First-principles data

Compound	Case	Theory	Remark	Integrated IR absorption intensity per cell, polarised along the surface normal [km/mol]
clean (111) surface of iridium	band of the symmetric C-H stretch of CH2 bonded to C and Ir (mixed with the antisymmetric C-H stretch of CH3 bonded to C; one mode per cell) at the reacting site after the step ZnEt2 → ZnEt* + Et*, lateral cell size 1.0 nm²	rev-vdW-DF2	not checked against measurements; the product may have lower forms	3.7
(101)-oriented alpha-cristobalite SiO<sub>2</sub> with 4.9 Q3 Si-OH surface sites per nm²	band of the C-C stretch of CH bonded to two C and Hf (the lower in wavenumber of 2 such; one mode per cell) at the reacting site after the step O-Hf(C5H5)(NMe2)(OH)* + H2O → O-Hf(C5H5)(OH)2* + HNMe2 (earlier: HfCp(NMe2)3 binds at O-H and loses NMe2 as HNMe2, then H2O replaces the grafted group's NMe2 with OH, releasing HNMe2), lateral cell size 1.6 nm²	PBEsol	not checked against measurements; the product may have lower forms	0.2